According to rev-vdW-DF2, Au2CuIn (space group Pmm2, orthorhombic) (with the lattice vectors of Au2AgIn) has an electronic density of states near the Fermi level (within about 0.2 eV) of 0.291 states/eV per atom and a Fermi velocity averaged over the Fermi surface of 11.03 10⁵ m/s.
At the PBE level, ZrTi3Si4 (space group Pm, monoclinic) shows an electronic density of states near the Fermi level (within about 0.2 eV) of 0.314 states/eV per atom.
According to PBEsol, PtFe3 (space group P2/m, monoclinic) has an electronic density of states near the Fermi level (within about 0.2 eV) of 0.751 states/eV per atom, a Fermi velocity averaged over the Fermi surface of 3.525 10⁵ m/s, a DOS spin polarization near E_F of -53.74 % and a largest local spin magnetic moment μ_spin of 2.790 Bohr magnetons. In experiments on PtFe3 (Cu3Au type, Pm-3m), the ordered moment is 2.7 μB (for Fe, 4.2 K, atomically ordered).
At the PBE level, KYMo2O6 (space group P-6m2, hexagonal) (with the lattice vectors of KYMn2O6) shows an electronic density of states near the Fermi level (within about 0.2 eV) of 0.430 states/eV per atom, a DOS spin polarization near E_F of 76.91 % and a largest local spin magnetic moment μ_spin of 0.723 Bohr magnetons.
According to PBEsol, LaFeAl2O6 (space group P4/mmm, tetragonal) (remark: not the ground state) has an electronic density of states near the Fermi level (within about 0.2 eV) of 0.135 states/eV per atom, a DOS spin polarization near E_F of -84.48 % and a largest local spin magnetic moment μ_spin of 3.821 Bohr magnetons.
According to PBEsol, Au3PdSn4 (space group P-3m1) has an electronic density of states near the Fermi level (within about 0.2 eV) of 0.321 states/eV per atom.
At the PBE level, NbW (space group Cmmm, orthorhombic) shows an electronic density of states near the Fermi level (within about 0.2 eV) of 0.660 states/eV per atom and a Fermi velocity averaged over the Fermi surface of 7.140 10⁵ m/s.
According to PBEsol, Fe4HgPb (space group P-6m2) (on the lattice of Ru4HgPb) has an electronic density of states near the Fermi level (within about 0.2 eV) of 1.071 states/eV per atom, a DOS spin polarization near E_F of -67.16 % and a largest local spin magnetic moment μ_spin of 2.748 Bohr magnetons.
According to WC, a freestanding sheet of FePTe3 (+1% in-plane uniaxial strain perpendicular to the shortest lattice vector) has an electronic density of states near the Fermi level (within about 0.2 eV) of 0.742 states/eV per atom, an energy relative to the unstrained structure of 0.562 meV/atom and a uniaxial membrane stress (negative in compression) of 0.472 N/m.
At the r2SCAN+rVV10 level, Pb2HgSeTe2 (space group I4mm, tetragonal) shows an electronic density of states near the Fermi level (within about 0.2 eV) of 0.401 states/eV per atom.
At the PBE level, ScCu2 (space group I4/mmm, tetragonal) (5 GPa) shows an electronic density of states near the Fermi level (within about 0.2 eV) of 0.384 states/eV per atom and a Fermi velocity averaged over the Fermi surface of 5.031 10⁵ m/s.
According to r2SCAN, fcc hafnium has an electronic density of states near the Fermi level (within about 0.2 eV) of 1.338 states/eV per atom, a Fermi velocity averaged over the Fermi surface of 4.624 10⁵ m/s, a polycrystalline shear modulus in the Voigt-Reuss-Hill approximation of 49.84 GPa, a modulus of elasticity (Hill average) of 129.2 GPa, an elastic stiffness constant C11 of 143.5 GPa and an elastic stiffness constant C12 of 86.47 GPa. Experiment gives Hf (hcp, P63/mmc) a shear modulus of 56 GPa (polycrystal, 298 K). Experiment gives Hf (hexagonal, P63/mmc) a Young's modulus of 138 GPa (298 K).
According to WC, GeSi3C3Sn (space group Pm) (-0.8% biaxial strain in the (010) plane) has an electronic density of states near the Fermi level (within about 0.2 eV) of 0.083 states/eV per atom.
At the SCAN level, V2IrNiSi2 (space group R3m, rhombohedral) shows an electronic density of states near the Fermi level (within about 0.2 eV) of 0.582 states/eV per atom, a DOS spin polarization near E_F of 99.10 % and a largest local spin magnetic moment μ_spin of 1.060 Bohr magnetons.
At the vdW-DF-C09 level, FeCo (space group P-6m2, hexagonal) (with the lattice vectors of TiCo) shows an electronic density of states near the Fermi level (within about 0.2 eV) of 1.252 states/eV per atom, a Fermi velocity averaged over the Fermi surface of 2.568 10⁵ m/s, a DOS spin polarization near E_F of -68.98 % and a largest local spin magnetic moment μ_spin of 2.779 Bohr magnetons. In the lab, unstrained Fe0.5Co0.5 (alloy) shows an ordered moment of 2.9 μB (for Fe, neutron diffraction).
At the PBE level, MnFeB8 (space group C2/m, monoclinic) (with the lattice vectors of MoFeB8) shows an electronic density of states near the Fermi level (within about 0.2 eV) of 0.174 states/eV per atom, a DOS spin polarization near E_F of -9.84 % and a largest local spin magnetic moment μ_spin of 0.589 Bohr magnetons.
At the PBE level, HfNiGe2 (space group Pmc2_1, orthorhombic) (+1.5% biaxial strain in (001), no Poisson relaxation) shows an electronic density of states near the Fermi level (within about 0.2 eV) of 0.572 states/eV per atom, an energy relative to the unstrained structure of 5.791 meV/atom and a direction-averaged in-plane stress σ_ip (positive for tension) of 3.636 GPa.
According to PBE, VMo2Si6 (space group Fmmm, orthorhombic) (+3% biaxial strain in (100), no Poisson relaxation) has an electronic density of states near the Fermi level (within about 0.2 eV) of 0.370 states/eV per atom, an energy relative to the unstrained structure of 35.33 meV/atom and a direction-averaged in-plane stress σ_ip (positive for tension) of 13.08 GPa.
At the LDA level, Sc2VN3 (space group P-3m1, trigonal) (under uniaxial strain of +2.4% in the [11-20] direction) shows an electronic density of states near the Fermi level (within about 0.2 eV) of 0.286 states/eV per atom, an energy relative to the unstrained structure of 7.545 meV/atom and a longitudinal stress in uniaxial tension (+) or compression (−) of 10.21 GPa.
According to PBE, InGaAsSb (space group P3m1, trigonal) has an electronic density of states near the Fermi level (within about 0.2 eV) of 0.108 states/eV per atom.
At the PBEsol level, Hf2NiCu (space group Amm2, orthorhombic) shows an electronic density of states near the Fermi level (within about 0.2 eV) of 0.971 states/eV per atom and a Fermi velocity averaged over the Fermi surface of 2.200 10⁵ m/s.
According to WC, niobium phosphide (NbP) (space group P6_3mc, hexagonal) (remark: doubtful) has an electronic density of states near the Fermi level (within about 0.2 eV) of 0.420 states/eV per atom.
According to LDA, Be3Cu (space group C2/m, monoclinic) (under biaxial strain of -1% in the (010) plane) has an electronic density of states near the Fermi level (within about 0.2 eV) of 0.150 states/eV per atom, an energy relative to the unstrained structure of 0.921 meV/atom and a direction-averaged in-plane stress σ_ip (positive for tension) of -1.692 GPa.
At the LDA level, HgSiN2 (space group P-6m2, hexagonal) shows an electronic density of states near the Fermi level (within about 0.2 eV) of 0.448 states/eV per atom and a Fermi velocity averaged over the Fermi surface of 4.161 10⁵ m/s.
At the LDA level, Ga2NSb (space group P-4m2) shows an electronic density of states near the Fermi level (within about 0.2 eV) of 0.445 states/eV per atom and a Fermi velocity averaged over the Fermi surface of 6.522 10⁵ m/s.
According to PBE, TiTaNbN3 (space group Imm2, orthorhombic) (under biaxial strain of +3.6% in the (010) plane) has an electronic density of states near the Fermi level (within about 0.2 eV) of 0.340 states/eV per atom.
According to PBE+D3(BJ), SnSeTe (space group P3m1) (on the lattice of ZrSeTe) has an electronic density of states near the Fermi level (within about 0.2 eV) of 0.435 states/eV per atom, a Fermi velocity averaged over the Fermi surface of 6.141 10⁵ m/s, a polycrystalline shear modulus in the Voigt-Reuss-Hill approximation of 14.51 GPa, a modulus of elasticity (Hill average) of 38.91 GPa, an elastic stiffness constant C11 of 75.23 GPa and an elastic stiffness constant C12 of 33.93 GPa.
At the LDA level, InGaAs2 (space group R-3m) (on the lattice of InGaSb2) shows an electronic density of states near the Fermi level (within about 0.2 eV) of 0.734 states/eV per atom and a Fermi velocity averaged over the Fermi surface of 6.586 10⁵ m/s.
At the r2SCAN level, In2CO (space group P3m1, trigonal) shows an electronic density of states near the Fermi level (within about 0.2 eV) of 0.184 states/eV per atom and a Fermi velocity averaged over the Fermi surface of 4.194 10⁵ m/s.
According to SCAN, SbNbS4 (space group P3m1, trigonal) (with the lattice vectors of SbVS4) has an electronic density of states near the Fermi level (within about 0.2 eV) of 0.574 states/eV per atom.
According to LDA, PtCu (space group P4mm) (-4.5% uniaxial strain along [100], other dimensions held) has an electronic density of states near the Fermi level (within about 0.2 eV) of 0.715 states/eV per atom and a longitudinal stress in uniaxial tension (+) or compression (−) of -21.91 GPa.
At the RPBE level, BiFeS3 (space group R3m, rhombohedral) shows an electronic density of states near the Fermi level (within about 0.2 eV) of 0.623 states/eV per atom, a DOS spin polarization near E_F of -52.09 % and a largest local spin magnetic moment μ_spin of 2.288 Bohr magnetons.